Calculated properties

* SrCrHO2 (space group Pmma): DFT-PBE net magnetization 0.0 μ_B/atom
* TmMgIn (space group P-62m): DFT-PBE (remark: 4f moments left out) net magnetization 0.0 μ_B/atom
* Li3InCl6 (space group Fmmm): r2SCAN+rVV10 net magnetization 0.0 μ_B/atom
* Cs2PtAs2 (space group Cmcm): DFT-PBE net magnetization 0.0 μ_B/atom
* α-iron(II) sulphate: DFT-HSE06 net magnetization 0.0 μ_B/atom
* Al3CrO5(OH)2 (space group Cc): r2SCAN+U (remark: the magnetic order is undecided) net magnetization 0.2 μ_B/atom
* PdSnSb (space group F-43m): DFT-r2SCAN net magnetization 0.0 μ_B/atom
* AgPbCu2Pd3O8 (space group C2/m): DFT-r2SCAN net magnetization 0.0 μ_B/atom
* strontium diazide (space group I422): r2SCAN+rVV10 net magnetization 0.0 μ_B/atom
* PbCd2O4 (space group Pbam): DFT-r2SCAN net magnetization 0.0 μ_B/atom
* BaMnCrF7 (space group Imma): DFT-PBE net magnetization 0.0 μ_B/atom
* Na3AlAs2 (space group Ibam): DFT-r2SCAN net magnetization 0.0 μ_B/atom
* mercury(II) selenide (space group R-3): DFT-r2SCAN net magnetization 0.0 μ_B/atom
* Zr2In (space group P63/mmc): DFT-r2SCAN net magnetization 0.0 μ_B/atom
* cryolite-type sodium hexafluoroscandate: DFT-PBE net magnetization 0.0 μ_B/atom
* Li2EuGe (space group Fm-3m): DFT-r2SCAN net magnetization 1.8 μ_B/atom